| formula | symmetry | system | theory | remark | result | experimental value |
|---|---|---|---|---|---|---|
| RuNi4Si10 | R-3m | - | PBEsol | - | N(E) within ~0.4 eV of E<sub>F</sub> 0.272 states/eV per atom | - |
| PtBaSi | P2<sub>1</sub>3 | - | PBE | - | N(E) within ~0.4 eV of E<sub>F</sub> 0.268 states/eV per atom | - |
| PdSe<sub>2</sub> | Pa-3 | ε<sub>biax</sub> = -0.75% in the (110) plane | PBEsol | - | N(E) within ~0.4 eV of E<sub>F</sub> 0.577 states/eV per atom; ΔE vs. the undeformed cell 0.825 meV/atom; mean in-plane stress σ<sub>∥</sub> (positive = tensile) -0.905 GPa | - |
| NbWO5 | Pmc21 | - | PBE | - | N(E) within ~0.4 eV of E<sub>F</sub> 0.291 states/eV per atom | - |
| TaCoAl2 | Fmmm | +0.8% uniaxial strain along [010] | PBEsol | - | N(E) within ~0.4 eV of E<sub>F</sub> 0.924 states/eV per atom; maximum local spin moment 1.019 Bohr magnetons; ΔE vs. the undeformed cell 0.645 meV/atom; uniaxial stress (+ tensile, − compressive) 1.688 GPa | - |
| Cu<sub>2</sub>GeSe<sub>3</sub> | Cm | - | r2SCAN | - | N(E) within ~0.4 eV of E<sub>F</sub> 0.381 states/eV per atom | - |
| Ru<sub>2</sub>PbSrO<sub>6</sub> | Pmn2<sub>1</sub> | - | PBEsol | - | N(E) within ~0.4 eV of E<sub>F</sub> 0.589 states/eV per atom; spin polarization around the Fermi energy -22.46 %; maximum local spin moment 1.159 Bohr magnetons | - |
| Ag<sub>4</sub>CTe<sub>6</sub>O | P-62m | - | PBE+D3 | - | N(E) within ~0.4 eV of E<sub>F</sub> 0.500 states/eV per atom | - |
| Co<sub>8</sub>Ta<sub>3</sub>Ti | P3m1 | uniaxial strain ∥ [0001]: +0.75% | LDA | - | N(E) within ~0.4 eV of E<sub>F</sub> 1.392 states/eV per atom; ΔE vs. the undeformed cell 0.673 meV/atom; uniaxial stress (+ tensile, − compressive) 2.764 GPa | - |
| AlTi<sub>3</sub>C<sub>2</sub> | P6<sub>3</sub>/mmc | - | PBEsol | - | N(E) within ~0.4 eV of E<sub>F</sub> 0.320 states/eV per atom | - |
| Sn8S3Se3Te2 | Pm | on the lattice of Ge8S3Se3Te2 | LDA | - | N(E) within ~0.4 eV of E<sub>F</sub> 0.113 states/eV per atom | - |
| Ge<sub>2</sub>InBiTe<sub>5</sub> | P-3m1 | - | r2SCAN | - | N(E) within ~0.4 eV of E<sub>F</sub> 0.188 states/eV per atom | - |
| Rh<sub>5</sub>B<sub>4</sub> | P6<sub>3</sub>/mmc | - | RPBE | - | N(E) within ~0.4 eV of E<sub>F</sub> 0.324 states/eV per atom | - |
| Nb<sub>5</sub>N<sub>6</sub> | P6<sub>3</sub>/mcm | biaxially strained by +2% in the (11-20) plane, cell otherwise fixed | PBE | - | N(E) within ~0.4 eV of E<sub>F</sub> 0.301 states/eV per atom | - |
| Ru<sub>3</sub>O<sub>4</sub> | I4<sub>1</sub>/amd | cell parameters taken from Fe<sub>3</sub>O<sub>4</sub> | PBE | - | N(E) within ~0.4 eV of E<sub>F</sub> 0.930 states/eV per atom; spin polarization around the Fermi energy -13.91 %; maximum local spin moment 0.398 Bohr magnetons | - |
| WZrGe<sub>4</sub> | P2 | biaxially strained by +1.5% in the (001) plane, cell otherwise fixed | r2SCAN+SOC | - | N(E) within ~0.4 eV of E<sub>F</sub> 0.345 states/eV per atom | - |
| HfTi2Nb3N6 | C2/m | +2% uniaxial strain along [001] | PBE | - | N(E) within ~0.4 eV of E<sub>F</sub> 0.424 states/eV per atom | - |
| Pt<sub>2</sub>PdS<sub>3</sub> | Cmc2<sub>1</sub> | - | PBE | - | N(E) within ~0.4 eV of E<sub>F</sub> 0.564 states/eV per atom | - |
| Rh<sub>3</sub>Te<sub>8</sub> | R-3 | uniaxial strain ∥ [1-100]: -2.25% | PBEsol | - | N(E) within ~0.4 eV of E<sub>F</sub> 0.336 states/eV per atom; ΔE vs. the undeformed cell 4.332 meV/atom; uniaxial stress (+ tensile, − compressive) -2.531 GPa | - |
| NiPdLa<sub>4</sub>O<sub>8</sub> | C2/m | - | r2SCAN | not the ground state | N(E) within ~0.4 eV of E<sub>F</sub> 0.067 states/eV per atom; spin polarization around the Fermi energy 15.37 %; maximum local spin moment 1.533 Bohr magnetons | - |
| AlGa<sub>2</sub>N<sub>2</sub>As | P3m1 | - | PBEsol | - | N(E) within ~0.4 eV of E<sub>F</sub> 0.126 states/eV per atom | - |
| pyrite IrO<sub>2</sub> | - | - | rSCAN | - | N(E) within ~0.4 eV of E<sub>F</sub> 0.621 states/eV per atom | - |
| Ni<sub>2</sub>CoB<sub>3</sub> | Amm2 | - | BLYP | - | N(E) within ~0.4 eV of E<sub>F</sub> 0.434 states/eV per atom | - |
| CrNbAs2Cl2 | P-6m2 | - | rev-vdW-DF2 | - | N(E) within ~0.4 eV of E<sub>F</sub> 0.377 states/eV per atom | - |
| NbAl12 | Im-3 | - | PBEsol | - | N(E) within ~0.4 eV of E<sub>F</sub> 0.467 states/eV per atom | - |
| Cr<sub>2</sub>CuS<sub>4</sub> | Fd-3m | relaxed from Fd-3m | PBE | - | N(E) within ~0.4 eV of E<sub>F</sub> 0.409 states/eV per atom; spin polarization around the Fermi energy 81.49 %; maximum local spin moment 2.557 Bohr magnetons; total-energy difference E − E_I41/amd 0.000 meV/atom | - |
| FePt<sub>3</sub> | P4/mmm | ε<sub>biax</sub> = +3.6% in the (001) plane | PBE | - | N(E) within ~0.4 eV of E<sub>F</sub> 0.991 states/eV per atom; maximum local spin moment 3.318 Bohr magnetons; ΔE vs. the undeformed cell 26.11 meV/atom; mean in-plane stress σ<sub>∥</sub> (positive = tensile) 6.976 GPa | unstrained FePt3 (phase not stated): ordered moment = 3.3 μB (for Fe) |
| Ag12Sn3Sb | Pmm2 | - | LAK | - | N(E) within ~0.4 eV of E<sub>F</sub> 0.234 states/eV per atom | - |
| ordered VW<sub>0.5</sub>Mo<sub>0.5</sub>Te<sub>4</sub> | P3m1 | ε<sub>biax</sub> = +1% in the (0001) plane | PBE | - | N(E) within ~0.4 eV of E<sub>F</sub> 0.323 states/eV per atom; spin polarization around the Fermi energy -16.42 %; maximum local spin moment 0.814 Bohr magnetons | - |
| SnSTe | P3m1 | uniaxial strain ∥ [0001]: +2% | PBE+D3(BJ) | - | N(E) within ~0.4 eV of E<sub>F</sub> 0.394 states/eV per atom; ΔE vs. the undeformed cell 0.685 meV/atom; uniaxial stress (+ tensile, − compressive) 0.445 GPa | - |
| BaPtP | P213 | +3% uniaxial strain along [111], other dimensions held | PBEsol | - | N(E) within ~0.4 eV of E<sub>F</sub> 0.412 states/eV per atom; ΔE vs. the undeformed cell 8.570 meV/atom; uniaxial stress (+ tensile, − compressive) 3.987 GPa | - |
| AuCu3Sn4 | C2 | -1% biaxial strain in the (001) plane | LDA | - | N(E) within ~0.4 eV of E<sub>F</sub> 0.319 states/eV per atom; ΔE vs. the undeformed cell 1.897 meV/atom; mean in-plane stress σ<sub>∥</sub> (positive = tensile) -1.669 GPa | - |